Si: silicon with 1 F and 1 Sn added, and 3 Si removed, in charge state −1, structure 0fb95c | DFT-r2SCAN | energy from the start: -1.75 eV